{"formula": "AlAs2In5P4", "sg": "P3m1", "case": "+1.6% biaxial strain in the (0001) plane", "xc": "HSE06", "volume [Å³/atom]": 26.3}
{"formula": "BaNi3O4", "sg": "Cmmm", "case": "on the lattice of BaCu3O4", "xc": "r²SCAN", "remark": "doubtful: the run may have ended in a false, metastable or unconverged electronic or spin state", "density of states within about 0.2 eV of the Fermi level [states/eV per atom]": 0.466, "spin polarisation near the Fermi level [%]": -99.69}
{"formula": "BiGaO4", "sg": "Cmmm", "case": "+6.75% shear strain between [100] and [001]", "xc": "MACE-MPA-0 (machine-learned potential)", "lowest optical phonon at the zone centre (negative if imaginary) [cm⁻¹]": 105.7}
{"formula": "ordered Sr0.25Ca0.75S", "sg": "P4/mmm", "case": "+1.5% uniaxial strain along [110]", "xc": "HSE06", "volume [Å³/atom]": 24.5}